Simulation summary

Within DFT (LDA), an Al-on-Si substitution (Al_Si) (site 3 of 4) in ordered Sn0.1Si0.4Ge0.5 in Cm, no. 8 (1 out of 12) is found to have a cell length a of 13.20 Å, a unit-cell parameter b of 3.959 Å, a lattice parameter c of 9.746 Å, an average distance from the dopant site to its 4 nearest neighbors of 2.437 Å and a volumetric strain based on volume per atom of 0.662 %. Within DFT-PBEsol, Zn2Al3 in C2/m, no. 12 is found to have a cell length a of 9.285 Å, a unit-cell parameter b of 2.804 Å, a lattice parameter c of 6.899 Å, a ρ of 4.526 g/cm³, a nearest-neighbor distance averaged over all atoms of 2.777 Å and a conventional unit-cell parameter β of 120.1 °. Within DFT-PBE, In2MnFeO6 in P-6m2 (remark: not the ground state) is found to have a cell length a of 3.389 Å and a lattice parameter c of 12.18 Å. YAl3N4 in R-3m, no. 166 was studied in DFT-PBEsol, where its cell length a equals 3.028 Å, its lattice parameter c equals 29.53 Å, its ρ equals 4.799 g/cm³, its nearest-neighbor distance averaged over all atoms equals 2.109 Å and its mean Al–neighbor distance (6 nearest neighbors) equals 2.088 Å. Within DFT-PBEsol, a Cu-on-Pd substitution (Cu_Pd) (14-fold site) in TiWPd2Si4 in P4/mmm, no. 123 (1 out of 8) is found to have a cell length a of 4.117 Å, a lattice parameter c of 6.497 Å, an average distance from the dopant site to its 14 nearest neighbors of 2.791 Å and a volumetric strain based on volume per atom of -0.375 %. Within DFT-PBE, a Cd-on-Ga substitution (Cd_Ga) (site 3 of 6) in Ga3P2Sb in P3m1, no. 156 (16.7% Cd substitution) is found to have a cell length a of 4.044 Å, a lattice parameter c of 20.72 Å, an average distance from the dopant site to its 4 nearest neighbors of 2.562 Å and a volumetric strain based on volume per atom of 3.046 %. Within DFT-r2SCAN, a Ge-on-Ga substitution (Ge_Ga) in beta-HGaO2 (1 out of 8) is found to have a cell length a of 2.992 Å, a unit-cell parameter b of 4.384 Å, a lattice parameter c of 4.938 Å, an average distance from the dopant site to its 6 nearest neighbors of 2.081 Å and a volumetric strain based on volume per atom of 2.575 %. PaS2 in Fm-3m, no. 225 was studied in DFT-PBEsol, where its cell length a equals 6.403 Å, its ρ equals 7.468 g/cm³, its nearest-neighbor distance averaged over all atoms equals 2.773 Å and its mean S–neighbor distance (4 nearest neighbors) equals 2.773 Å.